Calculated properties

| Crystal | Case | Method | Remark | Work function (WF) of the surface with the adsorbed species [eV] |
|---|---|---|---|---|
| bare Ir(111) | adsorbed product of the step Et* → CH2=CH2* + H* (earlier: Et is adsorbed alone), coverage 0.98 per nm² | r2SCAN on r2SCAN+rVV10 geometries | the product may have lower forms | 5.15 |
| Co(0001) (clean surface) | reacted GaCl3 (split into ClGa (on Co) and 2 × Cl (on Co)), adsorbed at an areal density of 1.19/nm² | r2SCAN on r2SCAN+rVV10 geometries | other products may be lower | 5.37 |
| Cu(111) (clean surface) | intact adsorbed W(NtBu)2(NMe2)2, adsorbed at an areal density of 0.67/nm² | r2SCAN on r2SCAN+rVV10 geometries | - | 3.28 |
| bare Mo(110) | intact adsorbed SiH2(NMe2)2, coverage 0.89 per nm² | r2SCAN on r2SCAN+rVV10 geometries | - | 3.69 |
| bare Pnma-NiSi(010) (shortest cell edge along b) | intact adsorbed InCl3, adsorbed at an areal density of 0.89/nm² | r2SCAN on r2SCAN+rVV10 geometries | the thin slab distorts; the surface is metastable, as it has a lower form; partly dissociated, with a bond stretched by over 18%; at best metastable, as a reacted form is lower | 4.68 |
| W(110), with half a layer of O in threefold hollows (2×1) | adsorbed product of the step AlMe3 → AlMe2* + Me*, coverage 0.88 per nm² | r2SCAN on r2SCAN+rVV10 geometries | the product may have lower forms | 4.86 |
| bare θ-TaN(0001), ending in Ta | reacted MoF6 (split into F4Mo (on Ta) and 2 × F (on Ta)), adsorbed at an areal density of 1.12/nm² | r2SCAN on r2SCAN+rVV10 geometries | the surface is metastable, as it has a lower form; other products may be lower | 5.30 |